C2Mo2Ti (R-3m) by r²SCAN → B0 280 GPa
Li2N3Zr2 (R-3m) by r²SCAN → B0 167 GPa
Tl2CdSiS4 (I-42m) by r²SCAN+rVV10 → B0 37 GPa
AlCrN4O2P2 (P21/m) by r²SCAN → B0 244 GPa
Ag4BaCd (Cmmm) by PBEsol → B0 66 GPa
CdCs2SnTe4 (C2/c) by r²SCAN+rVV10 → B0 17 GPa
FeKS2 (P21/c) by r²SCAN → B0 22 GPa
monazite-type CaO4S by r²SCAN → B0 61 GPa; vs lab value: CaO4S (anhydrite, Cmcm): bulk modulus = 56 GPa
Cu3STaTe3 (R3m) by r²SCAN+rVV10 → B0 41 GPa
Li6Mg2Si3Te12Zn (I-4) by r²SCAN → B0 28 GPa
C2Cl2Hf3 (R-3m) by r²SCAN → B0 55 GPa
half-Heusler AuMgSn by r²SCAN → B0 80 GPa